| Compound | Symmetry | System | Method | Remark | Result |
|---|---|---|---|---|---|
| Y3PSe2 | P-3m1 | on the lattice of Y3PS2 | DFT (LDA) | - | DOS within ~0.2 eV of EF 0.386 states/eV per atom |
| trigonal Zn3HgS3Se | #156 | - | HLE16 | - | directional harmonic mean hole mass ⟨1/mh*⟩⁻¹ 0.653 m_e |
| NaLuS2 | R-3m | +3% biaxial strain in the (0001) plane, other dimensions held | DFT-PBEsol | without LO-TO splitting | highest phonon wavenumber at q = 0 (without LO–TO splitting) 265 cm⁻¹ |
| orthorhombic InLuSe2 | #38 | - | DFT-PBEsol | - | wavenumber of the lowest-lying optical phonon at the Brillouin zone centre (negative if imaginary) 40.44 cm⁻¹ |
| orthorhombic SrRa3S4 | #65 | - | DFT (LDA) | - | calculated min. direct gap 1.883 eV |
| trigonal CaBa2Se3 | #164 | - | SevenNet-l3i5 (machine-learned potential) | - | bulk modulus B0 37 GPa |
| MnRh2Al | Fm-3m | - | DFT-PBEsol | - | DOS within ~0.2 eV of EF 0.577 states/eV per atom; average Fermi velocity 2.027 10⁵ m/s; spin polarization near EF 87.84 %; maximum local spin moment 3.378 Bohr magnetons |
| orthorhombic Ti4N3 | #65 | -1.5% uniaxial strain along [010] | DFT-r2SCAN | - | wavenumber of the lowest-lying optical phonon at the Brillouin zone centre (negative if imaginary) 216.0 cm⁻¹ |
| NaO | P63/mmc | at 3 GPa | DFT-PBEsol | - | static k value 6.2 |
| cubic IrZrSb | #216 | - | DFT-PBEsol | - | bulk modulus B0 165 GPa |
| Na2InGaSe4 | I-4 | at 1 GPa | DFT-HSE06 | - | cell volume per atom 27.7 Å³ per atom |
| tetragonal SnCaBa | #129 | - | DFT-HSE06 | - | calculated bandgap energy 0.71 eV |
| tetragonal Sc2AgAsSe2 | #119 | - | PET-OMAD-S (machine-learned potential) | - | cell volume per atom 26.8 Å³ per atom |
| rhombohedral CrRbS2 | #160 | +2% biaxial strain in the (10-10) plane | PBEsol+DMFT | - | largest lasting magnetic moment of any d shell in the paramagnetic regime 3.169 Bohr magnetons; max. instantaneous d moment 3.365 Bohr magnetons |
| CuAsS | P-3m1 | - | PET-OMat-S (machine-learned potential) | - | elastic constant C44 21.93 GPa; Poisson's ratio from the Hill-averaged bulk and shear moduli 0.343; longitudinal wave speed cL in a polycrystal 4.585 km/s; polycrystalline shear wave velocity 2.243 km/s; Debye temperature (elastic) 277.9 K |
| cubic GaAl3Te4 | #221 | - | DFT-HSE06 | - | calculated bandgap energy 0.00 eV |